According to DFT-PBEsol, ErAu4 (110) in I4/m (t_film = 4.7 Å) has a workfunction of 5.11 eV.
According to MACE-MPA-0 (machine-learned potential), Zr6Sc2Si in Immm has a bulk modulus of 81 GPa.